When CH4 adsorbed on Br-terminated Si(100)-(2×1) with one Br per dimer atom (non-dissociative adsorption, θ = 0.85 nm⁻²) is calculated with rev-vdW-DF2//r2SCAN+rVV10 (remark: not checked against measurements), the adsorption energy E_ads (negative = exothermic) is -0.10 eV.

We ran rev-vdW-DF2 on Ru(chd)(CO)3 adsorbed on Ru(10-15) precovered with 5.9 O per nm² (1.69 nm² cell, chd: 1,3-cyclohexadiene) (remark: this method missed its lab check on clean surfaces; a ligand is bound by another atom than usual; the layer rearranges into a higher form than its reference, and a lower one may exist; an adsorbed state may be short-lived; the search may have missed a lower arrangement of the layer) and found that its E_ads (negative if bound) is -2.53 eV.

We ran optB88-vdW//rev-vdW-DF2 on Ru(Me-amd)2(CO)2 adsorbed on Al-terminated RuAl(100) precovered with 22.3 Ru per nm² (1.61 nm² cell, Me-amd: N,N'-dimethylacetamidinate) (remark: the same calculation in rev-vdW-DF2 missed its lab check on clean surfaces; an adsorbed state may be short-lived; the search may have missed a lower arrangement of the layer) and found that its E_ads (negative if bound) is -6.54 eV.

When RhCl(PF3)2(ads) on B-precovered Rh(111) with an B areal density of 23.5 × 10^14 cm⁻² (surface cell area 1.57 nm²) is calculated with r2SCAN+rVV10//rev-vdW-DF2 (remark: the same calculation in rev-vdW-DF2 missed its lab check on clean surfaces; the surface itself rearranges; a bond is so stretched that an adsorbate may be little more than its pieces; the layer rearranges into a higher form than its reference, and a lower one may exist; it may split as it lands; the layer has a lower arrangement that the search missed; the search may have missed a lower arrangement of the layer; the slab's lower magnetic state isn't used), the E_ads (negative if bound) is -4.31 eV.

When Mo(CO)6(ads) on H-precovered Mo(321) with an H areal density of 10.8 × 10^14 cm⁻² (surface cell area 1.67 nm²) is calculated with RPBE//rev-vdW-DF2 (remark: the same calculation in rev-vdW-DF2 missed its lab check on clean surfaces; it may split as it lands), the E_ads (negative if bound) is -0.46 eV.

When Ir(MeCp)(chd) adsorbed on Ir(211) precovered with 7.7 NH per nm² (1.82 nm² cell, chd: 1,3-cyclohexadiene) is calculated with RPBE//rev-vdW-DF2 (remark: the same calculation in rev-vdW-DF2 missed its lab check on clean surfaces; an adsorbate's ring lies on the surface, and has nearly left its metal), the E_ads (negative if bound) is 1.32 eV.